DFT results

cubic perovskite BaNbO₃ (space group Pm3̄m, no. 221), (111) slab, top layer half a layer of Nb, then BaO₃ | r2SCAN meta-GGA | isotropic surface stress f (tensile positive) -1.7 N/m
Ba3Zn2P4 (space group C2/m), (20-1) surface, ending in half a plane of Ba over P | r²SCAN+rVV10 | isotropic surface stress f (tensile positive) 0.5 N/m
Ir₃Si₇ (space group Im3̄m, no. 229), (211) slab, top layer half a layer of Si, then 2 Si | r2SCAN meta-GGA | isotropic surface stress f (tensile positive) 0.2 N/m
CuGaTeS (space group Cc, no. 9), (010) slab, top layer Ga, then TeS | r2SCAN meta-GGA | isotropic surface stress f (tensile positive) 0.5 N/m
ordered Hg₀.₂Cd₀.₈Te (space group R3m, no. 160), (112̄0) slab, top layer HgCd₄Te₅, then HgCd₄Te₅ | r²SCAN+rVV10 | isotropic surface stress f (tensile positive) 0.3 N/m
CsCl-type MnNi, (110) slab, top layer MnNi, then MnNi | r2SCAN meta-GGA | isotropic surface stress f (tensile positive) 2.4 N/m
BaYAgSe₂S (space group Cmcm, no. 63), (130) slab, top layer Ag, then BaS | r²SCAN+rVV10 | isotropic surface stress f (tensile positive) 0.7 N/m
ThSiTe (space group I4/mmm, no. 139), (001) slab, top layer Te, then Th | r²SCAN+rVV10 | isotropic surface stress f (tensile positive) 2.4 N/m
MnP-type CoAs, (101) slab, top layer As, then Co₂As | r2SCAN meta-GGA | isotropic surface stress f (tensile positive) 3.6 N/m
Sr3Au4Sb2 (space group C2/m), (010) surface, ending in Sr3Au4Sb2 over Sr3Au4Sb2 | r²SCAN+rVV10 | isotropic surface stress f (tensile positive) 1.0 N/m
La₅Bi₃ (space group P6₃/mcm, no. 193), (101̄0) slab, top layer Bi, then La | r²SCAN+rVV10 | isotropic surface stress f (tensile positive) 1.2 N/m
HoNiO₃ perovskite (space group Pnma, no. 62), (121) slab, top layer 4 O, then O | r2SCAN meta-GGA | isotropic surface stress f (tensile positive) 2.4 N/m
Ba3Pt4Al4 (space group Cmcm), (110) surface, ending in Ba over Pt | r2SCAN meta-GGA | isotropic surface stress f (tensile positive) 0.9 N/m
CsV₂OS₂ (space group P4/mmm, no. 123), (001) slab, top layer half a layer of Cs, then S | r2SCAN meta-GGA (remark: The work function lies outside the usual range, so it may be wrong) | isotropic surface stress f (tensile positive) 0.1 N/m
Y₂PTe (space group P6₃/mmc, no. 194), (0001) slab, top layer half a layer of Te, then Y | r²SCAN+rVV10 | isotropic surface stress f (tensile positive) 0.4 N/m
LaOBr (space group P4/nmm, no. 129), (001) slab, top layer Br, then La | r2SCAN meta-GGA | isotropic surface stress f (tensile positive) 0.9 N/m